Task: estimate the SCAN+rVV10 result for Zr substituting for In in rock-salt indium phosphide (1 out of 16).
Answer: density of electronic states g(E) within roughly 0.4 eV on either side of the Fermi level 0.410 states/eV per atom

Q: What does SCAN give for beta-AuTi3?
A: The density of electronic states g(E) within roughly 0.4 eV on either side of the Fermi level is 0.978 states/eV per atom.

Q: What does r2SCAN+rVV10 give for Fe substituting for Co (3-fold site) in CoAg (space group P-3m1) (25% Fe)?
A: The density of electronic states g(E) within roughly 0.4 eV on either side of the Fermi level is 0.598 states/eV per atom, the degree of spin polarisation around EF is -55.71 %, the total spin magnetic moment of the cell is 8.694 μB and the highest spin magnetic moment among all atomic sites is 3.059 μB.

Task: estimate the r2SCAN result for a neutral P vacancy defect in yttrium rhodium phosphide Y2Rh5P2 (space group P4/mmm, tetragonal) (supercell of 36 atoms).
Answer: density of electronic states g(E) within roughly 0.4 eV on either side of the Fermi level 0.545 states/eV per atom

Q: What does HSEsol give for Pd substituting for Ni in YNi4Zn8 (space group C2/m) (1 in 8)?
A: The density of electronic states g(E) within roughly 0.4 eV on either side of the Fermi level is 0.377 states/eV per atom.

Task: estimate the PBEsol result for a neutral He interstitial in Y4Zn3In (space group R-3m) (32-atom cell).
Answer: density of electronic states g(E) within roughly 0.4 eV on either side of the Fermi level 0.755 states/eV per atom

Task: estimate the r2SCAN result for the Fe-Rh-Al compound FeRh2Al3 (space group P4/mmm, tetragonal).
Answer: density of electronic states g(E) within roughly 0.4 eV on either side of the Fermi level 0.459 states/eV per atom

Task: estimate the PBEsol result for Si substituting for Ga (4-fold site) in Y-Au-Ga compound YAu2Ga2 (space group Cmme, orthorhombic) (1 out of 12).
Answer: density of electronic states g(E) within roughly 0.4 eV on either side of the Fermi level 0.425 states/eV per atom

Q: What does r2SCAN give for Cd substituting for Pd (site 2 of 3) in Pt-Pd compound PtPd5 (space group P-6m2, hexagonal) (1 out of 45)?
A: The density of electronic states g(E) within roughly 0.4 eV on either side of the Fermi level is 1.700 states/eV per atom.

Task: estimate the GFN1-xTB (tight binding) result for Ge3C4 (space group Cm, monoclinic).
Answer: density of electronic states g(E) within roughly 0.4 eV on either side of the Fermi level 0.231 states/eV per atom

Task: estimate the HSE06 result for the Sc-Au-Al compound Sc5AuAl4 (space group P4/mmm, tetragonal).
Answer: density of electronic states g(E) within roughly 0.4 eV on either side of the Fermi level 0.472 states/eV per atom

Q: What does HSE06 give for the lanthanum rhodium germanide La2RhGe (space group Amm2, orthorhombic)?
A: The density of electronic states g(E) within roughly 0.4 eV on either side of the Fermi level is 0.620 states/eV per atom.

Task: estimate the vdW-DF3-opt2 result for the tantalum vanadium tungsten carbide Ta4V5WC5 (space group P3m1, trigonal).
Answer: density of electronic states g(E) within roughly 0.4 eV on either side of the Fermi level 0.471 states/eV per atom

Q: What does OFR2 give for Al substituting for Cr in chromium molybdenum vanadium nitride Cr2MoVN4 (space group P-6m2, hexagonal) (doped with 25% aluminum)?
A: The density of electronic states g(E) within roughly 0.4 eV on either side of the Fermi level is 0.430 states/eV per atom.

Task: estimate the PBEsol result for the Sr-Ga-Al-Zn compound Sr6Ga9Al13Zn2 (space group C222, orthorhombic) (pair in the far arrangement).
Answer: density of electronic states g(E) within roughly 0.4 eV on either side of the Fermi level 0.255 states/eV per atom and defect pairing energy (negative when pairing is favourable) 0.054 eV

Q: What does r2SCAN give for the neutral Se self-interstitial in Cu3Sr2Se2O2 (space group I4/mmm, tetragonal) (supercell of 36 atoms) (remark: doubtful: a missing or small moment may come from starting with too little spin, or none)?
A: The density of electronic states g(E) within roughly 0.4 eV on either side of the Fermi level is 0.316 states/eV per atom.